{"compound": "Si(110) (Fd-3m) grown on ScF3(100) (Pm-3m)", "method": "r2SCAN+rVV10", "interface separation energy [J/m2]": 0.96, "minimum distance across the interface d_min [Å]": 1.74, "interface dipole (ID) [eV]": -0.08}
{"compound": "LaRh(010) (Cmcm) grown on Ba2NF(10-14) (R-3m)", "method": "r2SCAN+rVV10", "remark": "this method failed a lab check: work of separation", "interface separation energy [J/m2]": 1.26}
{"compound": "Au(111) in contact with BaO-terminated cubic perovskite-type BaZrO3(001)", "method": "r2SCAN+rVV10", "remark": "this method failed a lab check: a work of adhesion's change between two substrates", "work of interfacial separation per unit area [J/m2]": 0.69, "work of adhesion (limited to the metal's work of cohesion) [J/m2]": 0.69, "angle of contact [deg]": 116}
{"compound": "Cr2AlC(10-10) (P6_3/mmc) grown on BaTiO3(11-20) (R3m)", "method": "r2SCAN+rVV10", "remark": "this method failed a lab check: work of separation", "interface separation energy [J/m2]": 1.08}
{"compound": "YP(100) (Fm-3m) grown on Th3P4(100) (I-43d)", "method": "r2SCAN+rVV10", "remark": "this method failed a lab check: work of separation", "interface separation energy [J/m2]": 1.18}
{"compound": "BaAl2Te4(100) (P4/nbm) grown on CdSe(10-10) (P6_3mc)", "method": "r2SCAN+rVV10", "interface separation energy [J/m2]": 0.29, "minimum distance across the interface d_min [Å]": 2.95, "interface dipole (ID) [eV]": -0.33}
{"compound": "Nb(100) (Im-3m) grown on CaTi2O4(001) (Cmcm)", "method": "r2SCAN+rVV10", "interface separation energy [J/m2]": 2.56, "minimum distance across the interface d_min [Å]": 2.05, "contact potential difference (CPD) [eV]": 0.74}
{"compound": "Cd(0001) in contact with Si-terminated X1 oxyorthosilicate-type La2SiO5(010)", "method": "r2SCAN+rVV10", "remark": "this method failed a lab check: a work of adhesion's change between two substrates", "work of interfacial separation per unit area [J/m2]": 0.52, "work of adhesion (limited to the metal's work of cohesion) [J/m2]": 0.52, "angle of contact [deg]": 83}
{"compound": "InAs(110) (F-43m) grown on Au2O3(010) (Fdd2)", "method": "r2SCAN+rVV10", "interface separation energy [J/m2]": 2.12, "minimum distance across the interface d_min [Å]": 1.84, "interface dipole (ID) [eV]": -1.71}
{"compound": "V2AlC(0001) (P6_3/mmc) grown on LaMg2(111) (Fd-3m)", "method": "r2SCAN+rVV10", "interface separation energy [J/m2]": 2.70, "minimum distance across the interface d_min [Å]": 2.37, "contact potential difference (CPD) [eV]": 1.68}
{"compound": "ThO2(110) (Fm-3m) grown on ZrMo2O8(001) (C2/c)", "method": "r2SCAN+rVV10", "interface separation energy [J/m2]": 1.20, "minimum distance across the interface d_min [Å]": 1.88, "interface dipole (ID) [eV]": -2.46}
{"compound": "Hf(0001) (P6_3/mmc) grown on Sb2Te3(0001) (R-3m)", "method": "r2SCAN+rVV10", "remark": "this method failed a lab check: work of separation", "interface separation energy [J/m2]": 2.25}